r²SCAN gives La2RhAl3 in P63/mmc a zz component of the Al electric-field-gradient tensor in its principal axis system of -1.79 ×10²¹ V/m², an EFG asymmetry (Al) of 0.49, a magnitude of CQ(Al) of 6.33 MHz and a highest-frequency Al NQR line of 1.82 MHz. r²SCAN predicts that Sr2NiIrIn4 intermetallic in Amm2 has a number of 3d electrons per nickel atom in filled states of 9.0, a barycentre of the filled part of the Ni 3d band referenced to the Fermi energy of -1.45 eV, a number of 5d electrons per iridium atom in filled states of 8.3, a barycentre of the filled part of the Ir 5d band referenced to the Fermi energy of -2.11 eV, a number of 5s electrons per indium atom in filled states of 1.3 and a barycentre of the filled part of the In 5s band referenced to the Fermi energy of -5.63 eV. r²SCAN gives Sc4NbRh5 intermetallic in P4/mmm an Im ε_inter at ħω = 0.5 eV of 94, an Im ε_inter at ħω = 0.75 eV of 58, an Im ε_inter at ħω = 1 eV of 33, an Im ε_inter at ħω = 1.25 eV of 28, an Im ε_inter at ħω = 1.5 eV of 19 and an Im ε_inter at ħω = 2 eV of 12. r2SCAN+rVV10 predicts that the barium rhodium silver antimonide BaRhAgSb2 in P4/nmm has an elastic stiffness C11 of 130 GPa, an elastic stiffness C12 of 42.6 GPa, an elastic stiffness C13 of 60.5 GPa, an elastic stiffness C33 of 117 GPa, an elastic stiffness C44 of 37.7 GPa and an elastic stiffness C66 of 29.8 GPa. r2SCAN+rVV10 predicts that C13H19NO3 in P-1 has a splitting of the top two valence bands of 0.02 eV. r²SCAN gives Y2Ir5Zn5 intermetallic in Pmmm a Drude plasma frequency of 4.36 eV, an rms electron group velocity at EF of 4.63 ×10⁵ m/s, a figure of merit ρ0λ of 13.5 ×10⁻¹⁶ Ω m², a smallest intraband plasma frequency of 2.75 eV, a max. plasma freq. of 6.08 eV and a figure of merit ρλ along the optimal transport axis of 7.65 ×10⁻¹⁶ Ω m². r2SCAN+U gives PuTiO3Cl in C2/m a Pu magnetic moment of 4.30 Bohr magnetons. r²SCAN predicts that Sc3Ni6Ga2 intermetallic in Im-3m has an unscreened Drude plasma energy of 2.19 eV, a lowest-energy plasmon of 14.02 eV, a plasmonic FOM (−Re ε/Im ε) at 633 nm of 0.52, a solar-weighted absorptance of an optically thick sample of 38 %, a daylight transmission at 10 nm thickness of 21 % and a ⟨ε2^inter⟩ (800–2500 nm) of 48. r²SCAN predicts that the barium magnesium indium silicide Ba2Mg4InSi3 in P-4m2 has a PDOS(EF) of barium 5d orbitals per eV per atom of Ba of 0.29, a PDOS(EF) of indium 5s orbitals per eV per atom of In of 0.10, a PDOS(EF) of indium 5p orbitals per eV per atom of In of 0.49 and a PDOS(EF) of silicon 3p orbitals per eV per atom of Si of 0.44. r²SCAN gives La11In6Si4 in I4/mmm an average volume of lanthanum atoms by Bader partitioning of 25.7 Å³, an average volume of indium atoms by Bader partitioning of 35.0 Å³ and an average volume of silicon atoms by Bader partitioning of 34.6 Å³. r2SCAN+rVV10 predicts that the sodium bismuth mercury chloride NaBiHgCl6 in P-31c has a number of 6s electrons per bismuth atom in filled states of 2.0, a mean energy of the filled bismuth 6s states measured from the valence band edge of -8.68 eV, a number of 6p electrons per bismuth atom in filled states of 1.8, a number of 5d electrons per mercury atom in filled states of 10, a mean energy of the filled mercury 5d states measured from the valence band edge of -5.11 eV and a number of 3p electrons per chlorine atom in filled states of 5.5. r²SCAN predicts that the iron germanide Fe2Ge3 in R-3c has an optical dielectric constant (real part, 633 nm) of 20 and a dielectric loss factor ε″ at 633 nm wavelength of 25.